Computed values

rutile germania (P42/mnm), Tc substituting for Ge, charge +1, spin 1, about C2h symmetry, nucleus: O with 3 Ge at 1.88 to 1.91 Å, 3.45 Å from the atom with the most spin, mean of 4 alike by HSE06 hybrid DFT (remark: the ground state is unsure) => net p spin on the atom (in its PAW sphere) 0.006 electrons
reaction Co(tmeda)Cl2(g) + 2/3 BH3(g) → Co(s) + CH3N(CH3)CHCHN(CH3)CH3(g) + 2/3 BCl3(g) + 2 H2(g), tmeda: tetramethylethylenediamine by rev-vdW-DF2 (remark: this method missed its lab check, putting depositions too far uphill) => electronic reaction energy 0.04 eV, reaction free energy with each gas at 1 bar (200 °C) -1.55 eV, reaction free energy with each gas at 1 bar (300 °C) -1.80 eV, reaction free energy with each gas at 1 bar (400 °C) -2.06 eV
clean W(110), surface W atom (bonded to H and 10 W, and to C of the adsorbate; level with the adsorbate-free surface's top heavy atom; one of 2 alike) beside intact adsorbed C2H4, adsorbed at an areal density of 0.88/nm² by r²SCAN ΔSCF on r²SCAN+rVV10 geometries (remark: its lab check passed, but had no case like this) => core-level W 4f7/2 binding energy (from the Fermi level, calibrated to one measured line) 31.20 eV, core-level W 4f7/2 binding-energy shift (relative to the substrate's own line) -0.19 eV, initial-state part of the W 4f7/2 shift (relative to the substrate's own line) -0.05 eV, final-state (screening) part of the W 4f7/2 shift (relative to the substrate's own line) -0.14 eV
monoclinic zirconium dioxide (P21/c), Ta–Si defect pair (Ta_Zr–Si_Zr), charge 0, spin 1/2, about C1 symmetry, nucleus: O with 3 Zr at 2.08 to 2.14 Å, 2.79 Å from the atom with the most spin by r²SCAN on HSE06 geometries (remark: this charge is never the stable one; in a test radical the isotropic part was over 25% off the all-electron value) => isotropic ¹⁷O hyperfine coupling a -49.1 MHz, axial ¹⁷O hyperfine coupling b (A∥ = a + 2b) -4.60 MHz
α-Al2O3(0001) with no adsorbates, reaction WF5* → WF4* + F* (further dissociation; following WF6 → WF5* + F*; the grafted W is bonded to three O of the surface), surface cell area 1.37 nm² by r²SCAN+rVV10 (remark: not checked against measurements; the starting surface has a lower form) => reaction energy -0.38 eV, reaction energy (to the product, at the best site found) -1.01 eV
a single Ag adatom on monolayer h-BN by rev-vdW-DF2 (remark: the same calculation in r2SCAN+rVV10 missed its lab check on barriers; the search for paths was incomplete; the saddle is unconfirmed) => hopping diffusion barrier in the easiest direction 0.003 eV
thermal IrCp(C4H6) + O2 + H2 three-pulse ALD cycle depositing Ir on Ir(211), doses: 10 Pa for 2 s then 100 Pa for 10 s then 100 Pa for 10 s, with 5 s purges by a mean-field microkinetic model on optB88-vdW//rev-vdW-DF2 (worse than guessing on published processes) (remark: this model missed its lab check; every site acts as a step edge in the model; the precursor already loosens a ligand as it lands; the model has no sink for the precursor's carbon, so any that stays limits growth; no sign that the precursor is stable; near this end, the outcome rests on a by-product's vapour pressure, which is very unsure) => highest temperature of the ALD window (scanned from 50 to 400 °C) 400 °C
ordered Hf0.5Zr0.5O2 (P-1), Mn substituting for Hf, ordered alloy by DD-RSH-CAM (remark: a further charge may be stable; this method missed its lab check) => lowest stable charge -2 e
OH-covered SiO2 (101) surface (α-cristobalite model) with 4.9 (Si-O)3Si-OH groups per nm², etch step (*O)2SiF2 + HCl(g) + H2O(g) → (*O)SiClF2 + *OH + H2O(g) (HCl breaking the Si-O back bond, with H2O as the proton's relay; once the site has reacted with 1 HF), surface unit cell of 1.63 nm² by rev-vdW-DF2//r²SCAN+rVV10 (remark: r2SCAN+rVV10 missed its lab check on barriers; a higher saddle may lie on the way; the saddle covers only a later part of the step; the saddle covers only part of the step) => activation barrier (from the adsorbed state) 1.02 eV
hexagonal La2O3 (P-3m1), Si on La's site, net spin 0 μB at charge +1 and 1 μB at charge 0 by HISS (remark: one charge is never the lowest (negative U); depends on the cell's size; the host also self-traps holes; such values missed their lab check) => emission width at 0 K (hole capture at charge 0) 0.48 eV
tetragonal STO (I4/mcm), Ag substituting for Ti, spin magnetic moments of 0 and 1 μB in charge states +1 and 0, respectively by DD-r²SCAN + one-dimensional multiphonon theory with HSE06 coupling (remark: the same atoms are lower as another defect; one charge is never the lowest (negative U); the carrier changes its orbital on the way; depends on the cell's size; may include a distortion of the host itself; from an extrapolated curve; other routes probably dominate; such values missed their lab check badly, and real capture can be far faster) => direct multiphonon capture cross-section at 300 K (electron capture at charge +1) 6.7e-21 cm²
reaction Ru(CH3)Cp(CO)2* → Ru(cyclo[CCHCHCHCH])(CH3)(CO)2* + H* on Ru(0001) precovered with 1.9 (Cp) per nm², 1.59 nm² surface supercell by harmonic transition-state theory on RPBE//rev-vdW-DF2 (remark: may be too fast, as any rise to the separated fragments isn't counted; the reactant is unbound in this method, so this means little) => log10 of the forward rate constant in s⁻¹ (200 °C) 8.2, log10 of the forward rate constant in s⁻¹ (300 °C) 9.0, log10 of the forward rate constant in s⁻¹ (400 °C) 9.5
cubic yttria, Hf substituting for Y, charge 0, spin 1/2, on the Y site with 6 O at a mean 2.28 Å, about C1 symmetry, nucleus: Y with 6 O at 2.23 to 2.43 Å, with the most spin by PBEsol on HSE06 geometries => net spin on the atom (in its Voronoi cell) 0.148 electrons
solid Mg(C2H12B2N)2(dme) (C2H12B2N has SMILES [BH3-][N+]([BH3-])(C)C), molecular crystal, space group C2/c, 4 formula units per primitive cell by rev-vdW-DF2 (remark: this method missed its lab check on differences between like compounds) => change in zero-point energy on sublimation -1.3 kJ/mol
hexagonal gallium nitride, Ag substituting for Ga, charge +1, spin 3/2, about C3v symmetry, nucleus: Ga with 4 N at 1.94 to 1.95 Å, 6.1 Å from the atom with the most spin, mean of 6 alike by DD-PBE0 on HSE06 geometries (remark: the isotropic part lacks core polarization) => isotropic ⁶⁹Ga hyperfine coupling a -2.22 MHz, axial ⁶⁹Ga hyperfine coupling b (A∥ = a + 2b) 0.20 MHz
chlorine-terminated m-HfO2(-111) with a Cl surface density of 9.2 nm⁻², reaction Hf* + 4 Cl* + 2 CF3COOH(g) → Hf vacancy + HfCl2(CF3COO)2(g) + 2 HCl(g) at a top Hf atom (originally bonded to 4 O and 3 Cl), surface unit cell of 1.31 nm² by RPBE//r²SCAN+rVV10 (remark: r2SCAN+rVV10 missed its lab check on which materials etch; includes the strain of a crowded layer; may include a rearrangement of the surface) => overall reaction energy per atom removed -1.92 eV
amorphous Ga-Zn oxide (Ga:Zn = 1:1), O atom (bonded to 1 Ga and 3 Zn at 1.85 to 2.11 Å), defect-free, quenched sample 5 by r²SCAN with semicore states (remark: such values missed their lab check; a learned potential made the glass) => quadrupole coupling C_Q of ¹⁷O 2.60 MHz
interstitial Cl in amorphous In-Zn-O with an In/Zn atomic ratio of 1/5, average over sites, Fermi energy at the conduction band bottom, with respect to ½Cl2 by r2SCAN meta-GGA (remark: a learned potential made the glass; not checked against measurements) => formation energy (charge -1) -0.75 eV
amorphous multicomponent oxide with In, Ga and Zn cations in a mole ratio of 4:1:1, O atom (bonded to 3 In and 1 Ga; 2.73 Å from the defect) at an O vacancy holding one H (charge -1; as H on metal; the missing O was bonded to 2 In, 1 Ga and 1 Zn; nearest metals Zn at 2.0 Å, In at 2.2 Å, In at 2.3 Å, Ga at 2.5 Å and Ga at 3.3 Å) by r2SCAN meta-GGA (remark: not checked against measurements; a learned potential made the glass; it may ionize in a larger cell; metals trap two of the electrons, and in HSE06 such forms are almost never as stable as charge +1; without the cell's charged background, about 0.2 eV higher per unit of positive charge; with the core hole its sign may differ) => initial-state O 1s binding-energy shift (relative to its element's mean in the defect-free film) -0.03 eV, initial-state O 1s binding-energy shift (relative to the same atom without the defect) -0.30 eV
gaseous CoCp(CO)(NCMe), name: (acetonitrile)(carbonyl)(cyclopentadienyl)cobalt by G0W0@ωB97X-D3(BJ)//ωB97X-D3(BJ) (remark: not checked against measurements; a ground state's spin is unsure) => binding energy of occupied level 13 (counted from the highest, with levels of like energy grouped) 15.8 eV, binding energy of occupied level 14 (counted from the highest, with levels of like energy grouped) 16.5 eV, binding energy of occupied level 15 (counted from the highest, with levels of like energy grouped) 17.1 eV, binding energy of occupied level 16 (counted from the highest, with levels of like energy grouped) 17.5 eV, binding energy of occupied level 17 (counted from the highest, with levels of like energy grouped) 17.5 eV, binding energy of occupied level 18 (counted from the highest, with levels of like energy grouped) 17.9 eV
tetragonal rutile tin dioxide, Nb–In defect pair (Nb_Sn–In_Sn), charge state +1, total spin 1/2, point group approx. Cs by DD-PBE0 on HSE06 geometries => net spin on all the In atoms -0.01 electrons, net spin on all the Nb atoms 0.00 electrons, net spin on all the O atoms 1.02 electrons, net spin on all the Sn atoms -0.01 electrons
cubic indium(III) oxide, Bi substituting for In, 1 × 10²⁰ cm⁻³ defects in the +2 charge state on C2 indium sites, excluding phonon scattering by free carriers by r²SCAN + T-matrix and Boltzmann transport (remark: this method missed its lab check on dopants that give free carriers; the defect's scattering is probably a little low) => mean phonon-defect scattering rate from the force-constant change alone (0.5 THz) 0.0083 ns⁻¹, mean phonon-defect scattering rate from the force-constant change alone (1 THz) 0.13 ns⁻¹, mean phonon-defect scattering rate from the force-constant change alone (1.5 THz) 0.71 ns⁻¹, mean phonon-defect scattering rate from the force-constant change alone (2 THz) 2.5 ns⁻¹, mean phonon-defect scattering rate from the force-constant change alone (3 THz) 19 ns⁻¹, mean phonon-defect scattering rate from the force-constant change alone (4 THz) 29 ns⁻¹
amorphous In-Ga-Zn oxide (In:Ga:Zn = 10:1:1), Ga atom (neighbours O at 1.82, 1.85 and 1.91 Å; H at 1.63 Å; nearest metal In at 3.09 Å; 1.63 Å from the defect) at an O vacancy holding one H (charge +1; as H on metal; the missing O was bonded to 2 In and 1 Ga; nearest metals Ga at 2.0 Å, In at 2.3 Å, In at 2.7 Å, Zn at 3.7 Å and Ga at 3.8 Å) by LAK on r²SCAN geometries (remark: such values missed their lab check; a learned potential made the glass) => quadrupole coupling C_Q of ⁷¹Ga 18.6 MHz, field-gradient asymmetry η 0.25
reaction NiCp(NO)* → Ni(Cp)* + NO* on Ni/Si-terminated NiSi(111) precovered with 2.6 N(CH3)2 per nm², 1.16 nm² surface supercell by harmonic transition-state theory on rev-vdW-DF2 (remark: this method missed its lab check on clean surfaces' barriers; the layer rearranges into a higher form than its reference, and a lower one may exist; an adsorbed state may be short-lived; may be too fast, as any rise to the separated fragments isn't counted) => log10 of the forward rate constant in s⁻¹ (200 °C) 5.8, log10 of the forward rate constant in s⁻¹ (300 °C) 7.1, log10 of the forward rate constant in s⁻¹ (400 °C) 8.0
Al(dmap)I2 adsorbed on Al/Cu-terminated θ-CuAl2(101), dmap: 1-dimethylamino-2-propoxide by r²SCAN+rVV10//rev-vdW-DF2 (remark: the same calculation in rev-vdW-DF2 missed its lab check on binding energies; some starts fell apart, so it may be short-lived) => harmonic free energy of adsorption at 10 Pa (200 °C) -0.25 eV, harmonic free energy of adsorption at 10 Pa (300 °C) 0.05 eV, harmonic free energy of adsorption at 10 Pa (400 °C) 0.34 eV
Ga-Zn-O in the amorphous phase (Ga:Zn at. ratio 5:1), Zn atom (neighbours O at 1.95, 1.95 and 1.97 Å; H at 1.61 Å; nearest metal Ga at 2.89 Å; 1.61 Å from the defect) at interstitial H (charge -1; as H on metal; nearest metals Zn at 1.6 Å, Ga at 1.7 Å, Ga at 3.0 Å, Ga at 3.1 Å and Ga at 3.6 Å) by r2SCAN meta-GGA (remark: not checked against measurements; a learned potential made the glass; usually not the lowest form at this charge; without the cell's charged background, about 0.2 eV higher per unit of positive charge; with the core hole its sign may differ) => initial-state Zn 1s binding-energy shift (relative to its element's mean in the defect-free film) 0.15 eV, initial-state Zn 1s binding-energy shift (relative to the same atom without the defect) 0.32 eV
surface decomposition of SiFI2* to SiFI* + I* on the Si termination of Mo5Si3(110) by r²SCAN+rVV10//rev-vdW-DF2 (remark: not checked against measurements) => reaction energy (each species adsorbed separately) -1.14 eV
Si(100)-(2×1), with one Cl on each dimer atom, Si atom (in F2Si; bonded to 2 F, and to Cl and Si of the surface) of reacted SiF2 (turned into ClF2Si (with Cl from the slab, on Si)), coverage 0.85 per nm² by r²SCAN ΔSCF on r²SCAN+rVV10 geometries (remark: not checked against measurements; other products may be lower) => core-level Si 2p3/2 binding-energy shift (relative to Si bonded to 2 F in gaseous SiF2) -2.13 eV, initial-state part of the Si 2p3/2 shift (relative to Si bonded to 2 F in gaseous SiF2) 1.03 eV, final-state (screening) part of the Si 2p3/2 shift (relative to Si bonded to 2 F in gaseous SiF2) -3.16 eV
titanium impurity at a Σ13 (510)/[001] symmetric tilt grain boundary in face-centered cubic aluminum, on Al sites, solute coverage 2.46 atoms/nm² by LAK + Landauer transport (remark: the same calculation in r2SCAN missed its lab check on pure metals' clean boundaries; may not be converged) => specific resistance added to the clean boundary's 0.221 fΩ m², specific resistance 0.526 fΩ m², mean electron reflection probability 42.9 %, Landauer conductance per area 0.8164 ×10¹⁵ S/m²
W2C (ditungsten carbide) (P-31m), one extra Ta atom, W-site kick-out, with the displaced W kept in the cell by r2SCAN meta-GGA => Bader charge of Ta 1.44 e, magnetic moment of Ta 0 μB, relaxation volume 18.7 Å³, shortest Ta-C distance 2.15 Å, shortest Ta-W distance 2.77 Å
reaction Al(CH3)(Cp)* → Al(CH3)* + (Cp)* on Al/Cu-terminated η2-CuAl(001) (axes b < c < a) by RPBE//rev-vdW-DF2 (remark: this method puts whole depositions too far uphill) => reaction energy (each species adsorbed separately) -0.58 eV
clean Ge(001)-(2×1), reaction B2H6(g) → BH3* + BH3* (dissociative adsorption; the two halves go to neighbouring atoms of two dimers in one row) at whichever two nearby dimer atoms give the lowest path (bare Ge and bare Ge), surface cell area 2.56 nm² by HSE06-D3(BJ)//r²SCAN+rVV10 (remark: r2SCAN+rVV10 missed its lab check on barriers) => activation barrier (from an intermediate) 1.15 eV, transition-state energy (relative to the separated reactants) 0.49 eV, reverse barrier 0.58 eV, overall barrier (largest rise from any state to a later one) 1.15 eV